Calculated properties

La2AuCuGe2 (P-6m2) by PBEsol → K_0 88 GPa
MgSiAs2 (Pna21) by PET-MAD-S 1.6 (machine-learned potential) → K_0 61 GPa
Hf5ZrGa2N2 (Amm2) by PET-MAD-S 1.6 (machine-learned potential) → K_0 130 GPa
Mg3Cu3In (R-3m) by PET-OMat-S (machine-learned potential) → K_0 60 GPa